Within GW (G0W0 from r2SCAN), S (space group P3221) is found to have a calculated smallest direct gap of 4.202 eV.
InGeS3 (space group C2/m) (at a pressure of 0.5 GPa) was studied in evGW0@r2SCAN, where its calculated smallest direct gap equals 2.345 eV.